Na4HgTl3 (space group P-4m2) / r2SCAN meta-GGA / interband ε2 (3 eV) 10 / interband ε2 (5 eV) 2.3
Cr3Rh (space group Pm-3n) / r2SCAN meta-GGA / interband ε2 (3 eV) 23 / interband ε2 (5 eV) 11
HoPt2Si2 (space group P4/nmm, tetragonal) / r2SCAN meta-GGA / interband ε2 (0.5 eV) 42 / interband ε2 (0.75 eV) 21 / interband ε2 (1 eV) 17 / interband ε2 (1.25 eV) 19 / interband ε2 (1.5 eV) 17 / interband ε2 (2 eV) 10
Ca3Ni2Zn2P4 (space group P-3m1) / r2SCAN meta-GGA / interband ε2 (0.5 eV) 2.3 / interband ε2 (0.75 eV) 15 / interband ε2 (1 eV) 4.3 / interband ε2 (1.25 eV) 3.3 / interband ε2 (1.5 eV) 6.8 / interband ε2 (2 eV) 3.9